When (1-ethyl-1,4-cyclohexadiene)(ethylbenzene)ruthenium adsorbed on amorphous SiO2 with 4.1 F per nm² (1.45 nm² cell) is calculated with transition-state theory on HSE06-D3(BJ)//r2SCAN+rVV10 (remark: not checked against measurements; crowded by its periodic images; one patch of a glass that a learned potential made; the slab has a lower form), the k_B T² d ln k_des/dT for molecular desorption at 250 °C is 0.85 eV, the base-10 logarithm of the rate constant for desorption of the intact molecule in s⁻¹ at 150 °C is 8.0, the base-10 logarithm of the rate constant for desorption of the intact molecule in s⁻¹ at 250 °C is 10.0, the base-10 logarithm of the rate constant for desorption of the intact molecule in s⁻¹ at 350 °C is 11.3 and the base-10 logarithm of the rate constant for desorption of the intact molecule in s⁻¹ at 450 °C is 12.2.
We ran r2SCAN+rVV10 on the reaction O-H* + HfCp(OMe)3 → O-Hf(OMe)3* + CpH (HfCp(OMe)3 = (cyclopentadienyl)trimethoxohafnium) at a full inhibitor layer of butanethiol (bound by BuSH + OH* → C4H9S* + H2O; 3.3 per nm²), less one molecule per cell, on a-HfO2 with a surface OH coverage of 6.7 per nm² (1.19 nm² cell) (remark: one patch of a glass that a learned potential made) and found that its H–C distance between the reacting atoms in the transition state is 1.35 angstrom, its Hf–O distance between the reacting atoms in the transition state is 2.03 angstrom, its O–H distance between the reacting atoms in the transition state is 1.29 angstrom, its transition-state Hf···C separation, minimum of 5 reacting pairs is 2.74 angstrom and its r_TS(Hf–C), longest of 5 reacting contacts is 3.74 angstrom.
We ran transition-state theory on optB88-vdW//r2SCAN+rVV10 on bis(ethylcyclopentadienyl)ruthenium adsorbed on a full inhibitor layer of 3-hexyne (bound by hexyne + H* → C6H11*; 2.8 per nm²) on OH-terminated wz-CoO(0001), 5.7 bridge-bonded OH per nm², a model for cobalt's native oxide (1.40 nm² cell, gas at 10 Pa) (remark: not checked against measurements; this method nearly closes the oxide's gap; with estimated vibrations) and found that its log10(equilibrium coverage) of the molecularly adsorbed species at 250 °C, as a fraction of sites and with reactions neglected is -6.9.
When tris(acetylacetonato)rhodium adsorbed on a full inhibitor layer of aniline (bound by aniline → C6H6N* + ½ H2; 1.9 per nm²) on bare Ru(0001) (1.57 nm² cell) is calculated with rev-vdW-DF2//r2SCAN+rVV10 (remark: not checked against measurements), the adsorption energy for molecular (undissociated) adsorption, negative if favourable is -0.83 eV.
We ran transition-state theory on rev-vdW-DF2//r2SCAN+rVV10 on MoO2Cl2 adsorbed on a full inhibitor layer of benzoic acid (bound by PhCOOH → C7H5O2* + ½ H2; 2.0 per nm²), less one molecule per cell, on bare molybdenum(110) (1.54 nm² cell, gas at 10 Pa) (remark: not checked against measurements; with estimated vibrations) and found that its log10(equilibrium coverage) of the molecularly adsorbed species at 400 °C, as a fraction of sites and with reactions neglected is 0.0.
When H2 adsorbed on amorphous WO3 with 4.1 OH per nm² (a model of tungsten's native oxide), carrying the product of Mo(PhEt)2 → Mo(PhEt)* + PhEt (1.46 nm² cell, gas at 10 Pa) is calculated with transition-state theory on rev-vdW-DF2//r2SCAN+rVV10 (remark: not checked against measurements; one patch of a glass that a learned potential made; the precursor's own reaction is doubtful), the log10(equilibrium coverage) of the molecularly adsorbed species at 250 °C, as a fraction of sites and with reactions neglected is -7.8.
We ran transition-state theory on optB88-vdW//r2SCAN+rVV10 on the reaction Hf(NMe2)4 → C8H23HfN4* + H* (by C-H scission; Hf(NMe2)4 = tetrakis(dimethylamido)hafnium) at a full inhibitor layer of (dimethylamino)dimethyl(3,3,3-trifluoropropyl)silane (bound by SiMe2(C2H4CF3)(NMe2) → SiC6H13NF3* + CH3*; 1.3 per nm²) on bare tungsten(110) (1.48 nm² cell, gas at 10 Pa) (remark: not checked against measurements; an unconfirmed saddle; assumes that the H is carried off; the inhibitors move aside, over an unknown barrier; with estimated vibrations) and found that its log10 of the net turnover frequency in s⁻¹ at 150 °C, neglecting competing reactions is 2.5, its log10 of the net turnover frequency in s⁻¹ at 250 °C, neglecting competing reactions is 1.0 and its log10 of the net turnover frequency in s⁻¹ at 350 °C, neglecting competing reactions is -0.2.
When H2 adsorbed on Si(100)-(2×1), with one H on each dimer atom, carrying the product of Mo(cht)(CO)3 → Mo(cht)(CO)2* + CO (1.18 nm² cell, gas at 10 Pa) is calculated with transition-state theory on optB88-vdW//r2SCAN+rVV10 (remark: not checked against measurements), the log10(equilibrium coverage) of the molecularly adsorbed species at 250 °C, as a fraction of sites and with reactions neglected is -7.1.
We ran optB88-vdW//r2SCAN+rVV10 on tricarbonyl(trimethylenemethane)ruthenium adsorbed on a full inhibitor layer of pinacolborane (bound by HBpin → HBpin*; 2.2 per nm²) on bare TiN(100) surface (1.78 nm² cell) (remark: not checked against measurements) and found that its adsorption energy for molecular (undissociated) adsorption, negative if favourable is -0.52 eV.
When the reaction [C6H6N]* + MoCl5 → Cl* + [C6H6N]MoCl4 at a full inhibitor layer of aniline (bound by aniline → C6H6N* + H*; 4.5 per nm²) on bare TiSi2 (C54) (001) (1.57 nm² cell, gas at 10 Pa) is calculated with transition-state theory on optB88-vdW//r2SCAN+rVV10 (remark: not checked against measurements; from a constrained structure, not a true saddle; the adsorbed precursor is ionized, so this holds only at about one per cell; the slab has a lower form; with estimated vibrations), the log10(k/s⁻¹) from the adsorbed state at 400 °C is -4.7.
When the reaction MoOF3* + H2 → MoHOF2* + HF on disordered RuO2 layer on Ru(0001), with 3.8 OH per nm² (a model of ruthenium's native oxide), carrying the product of O-H* + MoOF4 → O-MoOF3* + HF (1.57 nm² cell, gas at 10 Pa) is calculated with transition-state theory on r2SCAN+rVV10 (remark: not checked against measurements; one patch of a glass that a learned potential made), the log10 k_des (k_des in s⁻¹) for the gaseous product at 250 °C is 12.9 and the decadic logarithm of the reaction probability per incident molecule at 250 °C is -17.0.
We ran rev-vdW-DF2//r2SCAN+rVV10 on the reaction O-H* + MoCl5 → O-MoCl4* + HCl at a full inhibitor layer of pyridine (bound by pyridine → C5H4N* + H*; 2.0 per nm²), less one molecule per cell, on a-MoO3 with 4.1 OH/nm² (Mo native oxide model) (1.46 nm² cell) (remark: not checked against measurements; a structure isn't fully relaxed; one patch of a glass that a learned potential made) and found that its reaction energy from the separated reactants to the separated products is -0.89 eV.
When the reaction CoCp(CO)2 → Co(C5H5)(CO)* + CO* (CoCp(CO)2 = dicarbonyl(cyclopentadienyl)cobalt) at a full inhibitor layer of aniline (bound by aniline → C6H6N* + ½ H2; 5.4 per nm²) on bare copper(111) (1.48 nm² cell) is calculated with optB88-vdW//r2SCAN+rVV10 (remark: not checked against measurements; a surface atom is drawn up, over an unknown barrier; from a constrained structure, not a true saddle), the transition-state energy relative to the separated reactants is 2.57 eV, the surface reaction barrier starting from the adsorbed state is 3.10 eV and the ΔE‡ shift of the TS level by the inhibitor (inhibited − uninhibited, best site on each) is 3.21 eV.
We ran ωB97M-V//r2SCAN+rVV10 on the reaction [C4H9S]* + HfCl4 → Cl* + [C4H9S]HfCl3 at a full inhibitor layer of butanethiol (bound by BuSH + OH* → C4H9S* + H2O; 5.5 per nm²), less one molecule per cell, on hydroxylated wurtzite ZnO(0001) (5.6 bridging OH/nm²) (1.44 nm² cell) (remark: not checked against measurements; other bonds change too; the polar slab has an unscreened field) and found that its reaction energy from the separated reactants to the separated products is 1.34 eV.
We ran transition-state theory on HSE06-D3(BJ)//r2SCAN+rVV10 on the reaction Si-H* + HfCp(NMe2)3 → Si-Hf(C5H5)(NMe2)2* + HNMe2 (HfCp(NMe2)3 = (cyclopentadienyl)tris(dimethylamido)hafnium) on β-phase Si3N4 (0001) facet with areal densities [Si-H] = 6.0 nm⁻² and [NH] = 6.0 nm⁻² (1.50 nm² cell, gas at 10 Pa) (remark: r2SCAN+rVV10 missed its lab check on sticking probabilities; a lower path may exist; with estimated vibrations) and found that its log10(k/s⁻¹) from the adsorbed state at 250 °C is -10.2.
When the reaction Hf(NMe2)4 → Hf(NMe2)3* + NMe2* (Hf(NMe2)4 = tetrakis(dimethylamido)hafnium) at a full inhibitor layer of butanal (bound by butanal → C4H7O* + ½ H2; 6.1 per nm²) on bare Co(0001) (1.47 nm² cell) is calculated with rev-vdW-DF2//r2SCAN+rVV10 (remark: not checked against measurements; a structure isn't fully relaxed; from a constrained structure, not a true saddle), the transition-state energy relative to the separated reactants is 5.69 eV and the surface reaction barrier starting from the adsorbed state is 6.20 eV.
We ran transition-state theory on HSE06-D3(BJ)//r2SCAN+rVV10 on the reaction MoOF3* + H2 → MoHOF2* + HF on amorphous Al2O3 with an OH density of 7.2 per nm², holding the product of O-H* + MoOF4 → O-MoOF3* + HF (1.11 nm² cell, gas at 10 Pa) (remark: not checked against measurements; a lower path may exist; one patch of a glass that a learned potential made; the slab has a lower form) and found that its log10 of the net turnover frequency in s⁻¹ at 150 °C, neglecting competing reactions is -12.5, its log10 of the net turnover frequency in s⁻¹ at 250 °C, neglecting competing reactions is -9.7, its log10 of the net turnover frequency in s⁻¹ at 350 °C, neglecting competing reactions is -7.7 and its log10 of the net turnover frequency in s⁻¹ at 450 °C, neglecting competing reactions is -6.3.
We ran optB88-vdW//r2SCAN+rVV10 on H2 adsorbed on a full inhibitor layer of acetic acid (bound by AcOH → C2H3O2* + ½ H2; 7.2 per nm²) on bare platinum(111) (1.67 nm² cell) (remark: r2SCAN+rVV10 missed its lab check on layers' densities and losses; a bond of the adsorbed molecule is much longer than in the gas) and found that its adsorption energy for molecular (undissociated) adsorption, negative if favourable is 0.15 eV.
When tricarbonyl(trimethylenemethane)ruthenium adsorbed on a full inhibitor layer of butylphosphonic acid (bound by BuPO3H2 + OH* → PC4H10O3* + H2O; 4.7 per nm²) on a-Ta2O5 with a surface OH coverage of 4.7 per nm² (1.27 nm² cell, gas at 10 Pa) is calculated with transition-state theory on HSE06-D3(BJ)//r2SCAN+rVV10 (remark: not checked against measurements; one patch of a glass that a learned potential made; the slab has a lower form; with estimated vibrations), the log10(equilibrium coverage) of the molecularly adsorbed species at 250 °C, as a fraction of sites and with reactions neglected is -9.6.